Task: estimate the DFT-PBEsol result for iron at the ruthenium position in ThRu₂ (I4₁/amd) (under +1% of biaxial strain in the (001) plane, 1 in 16).
Answer: substitution energy 0.1 eV

Task: estimate the DFT-PBE result for tellurium at the selenium position (next to 3 Cd and 1 Zn) in ordered Cd₀.₅Zn₀.₅Se (P3m1) (1 in 18).
Answer: substitution energy 0.6 eV